Computed values

With r2SCAN meta-GGA, we obtain for the (100) surface of AuAg5Zn6 [C2/m] (20.3 Å film) a DOS within ~0.2 eV of EF of 0.278 states/eV per atom.
Calculations on the CuAu₂Ca₂(100) surface [Immm] (film 8.4 angstroms in thickness) with AM05 (remark: doubtful) yield a DOS within ~0.2 eV of EF of 0.512 states/eV per atom.
With r2SCAN meta-GGA, we obtain for the (001) surface of AgCuAu2Sn2 [Immm] (13.5 Å film) (remark: doubtful) a DOS within ~0.2 eV of EF of 0.369 states/eV per atom.
Calculations on the Bi₂SnBa₂(001) surface [Immm] (film 15.3 angstroms in thickness) with DFT (PBEsol) yield a DOS within ~0.2 eV of EF of 0.600 states/eV per atom.
With DFT (PBEsol), we obtain for the PtY₂Te(112̄0) surface [R3m] (film 12.4 angstroms in thickness) a DOS within ~0.2 eV of EF of 0.402 states/eV per atom.
With DFT (PBEsol), we obtain for Sc2RhZn [Fm-3m] a DOS within ~0.2 eV of EF of 0.605 states/eV per atom, an average band velocity magnitude at EF of 5.391 10⁵ m/s, a VRH shear modulus G of 39.73 GPa, a polycrystalline Young's modulus (Hill) of 106.9 GPa, an elastic stiffness coefficient c11 of 157.1 GPa and an elastic stiffness coefficient c12 of 94.48 GPa.
Calculations on the NbZr₂Hf₂N₅(110) surface [I4mm] (film 6.7 angstroms in thickness) with HSE06 hybrid DFT yield a DOS within ~0.2 eV of EF of 0.192 states/eV per atom.
Calculations on Ga₄Ti₂Ca [I4/mmm] with r2SCAN meta-GGA yield a DOS within ~0.2 eV of EF of 0.781 states/eV per atom.
Calculations on a slab model of the (100) surface of GaAuCa (slab thickness of about 8 Å, indexed in the ordered cell, Ca atoms nearest the surface replaced with Y) with r2SCAN meta-GGA yield a DOS within ~0.2 eV of EF of 0.544 states/eV per atom.
Calculations on AgPt₈ [P3̄1m] with DFT (PBEsol) yield a DOS within ~0.2 eV of EF of 1.450 states/eV per atom, a VRH shear modulus G of 74.97 GPa, a polycrystalline Young's modulus (Hill) of 205.7 GPa, an elastic stiffness coefficient c11 of 381.3 GPa, an elastic stiffness coefficient c12 of 217.4 GPa and an elastic stiffness coefficient c13 of 202.2 GPa.
With HSE06 hybrid DFT, we obtain for the InTi₈(001) surface [I4/mmm] (film 7.8 angstroms in thickness) a DOS within ~0.2 eV of EF of 0.716 states/eV per atom.
Calculations on the (100) face of ruthenia (RuO₂) [C2/m] (film 6.9 angstroms in thickness) with DFT (PBEsol) yield a DOS within ~0.2 eV of EF of 0.704 states/eV per atom.
With DFT (PBEsol), we obtain for InAgAuY [F4̄3m] a DOS within ~0.2 eV of EF of 0.364 states/eV per atom, an average band velocity magnitude at EF of 7.479 10⁵ m/s, a VRH shear modulus G of 27.83 GPa, a polycrystalline Young's modulus (Hill) of 76.33 GPa, an elastic stiffness coefficient c11 of 116.7 GPa and an elastic stiffness coefficient c12 of 90.14 GPa.
With MS-PBEl, we obtain for the Al₄NiPtIr₂(110) surface [P4mm] (film 10.4 angstroms in thickness) a DOS within ~0.2 eV of EF of 0.473 states/eV per atom.
With rMS-RPBEl, we obtain for a slab model of the (100) surface of dititanium carbide (Ti₂C) (film thickness ~10 Å) a DOS within ~0.2 eV of EF of 0.870 states/eV per atom.
Calculations on the Ag₂Pd(001) surface [Pnma] (film 9.1 angstroms in thickness) with DFT (PBEsol) yield a DOS within ~0.2 eV of EF of 0.351 states/eV per atom.
With r2SCAN meta-GGA, we obtain for Y₃GeTe₂ [P3̄m1] a DOS within ~0.2 eV of EF of 0.323 states/eV per atom.
Calculations on the full-Heusler Ru₂TiSi(110) surface (film 18.9 angstroms in thickness) with HSE06 hybrid DFT yield a DOS within ~0.2 eV of EF of 0.155 states/eV per atom.
With r2SCAN meta-GGA, we obtain for the Cr₂La₂CSi₂(100) surface [I4/mmm] (film 4.0 angstroms in thickness) a DOS within ~0.2 eV of EF of 0.221 states/eV per atom, a spin polarization P close to the Fermi level of 98.77 % and a highest spin magnetic moment among all atomic sites of 3.039 μB.
Calculations on WTa₅ [P4/mmm] with DFT-LDA yield a DOS within ~0.2 eV of EF of 1.117 states/eV per atom.
With rev-vdW-DF2, we obtain for IrSr₂ [Fm3̄m] a DOS within ~0.2 eV of EF of 0.887 states/eV per atom and an average band velocity magnitude at EF of 3.614 10⁵ m/s.
With DFT-LDA, we obtain for the GaMg₂(101̄0) surface [P6̄2m] (film 6.7 angstroms in thickness) (remark: doubtful) a DOS within ~0.2 eV of EF of 0.342 states/eV per atom.
With N12, we obtain for the Zn₂SrGeSi(100) surface [I4mm] (film 6.5 angstroms in thickness) (remark: doubtful) a DOS within ~0.2 eV of EF of 0.474 states/eV per atom.
With r2SCAN meta-GGA, we obtain for the SnPd₂Sc(101̄0) surface [P6₃/mmc] (film 11.6 angstroms in thickness) (remark: doubtful) a DOS within ~0.2 eV of EF of 0.491 states/eV per atom.